r²SCAN run on IrNi5 (11-2) (space group No. 12) finished: workfunction = 5.04 eV
r²SCAN run on Ca5Ir19P12 (space group No. 189) finished: shear modulus G = 78 GPa, elastic modulus (E) = 209 GPa